1. cubic Ir [No. 225], randomly placed Zn atoms on Ir sites, defect-to-lattice-site ratio 5.8:100: PBEsol RMS atomic displacement from lattice sites 0.01 angstrom, peak principal strain w.r.t. the perfect crystal of equal volume, any cell, error up to 2 percentage points 0.0 %
2. tetragonal CuAl2 [No. 140], randomly placed Mo atoms on Al sites, concentration 4% on the aluminum sublattice, 2.9 per 100 sites overall: PBEsol RMS atomic displacement from lattice sites 0.12 angstrom, peak principal strain w.r.t. the perfect crystal of equal volume, any cell, error up to 2 percentage points 0.9 %
3. Ru [P63/mmc], randomly placed Ti atoms on Ru sites, 12.0 per 100 lattice sites: PBEsol RMS atomic displacement from lattice sites 0.05 angstrom, peak principal strain w.r.t. the perfect crystal of equal volume, any cell, error up to 2 percentage points 0.4 %
4. cubic NiAl [No. 221], randomly placed Ag atoms on Al sites, concentration 6% on the aluminum sublattice, 2.8 per 100 sites overall: PBEsol RMS atomic displacement from lattice sites 0.07 angstrom, peak principal strain w.r.t. the perfect crystal of equal volume, any cell, error up to 2 percentage points 0.3 %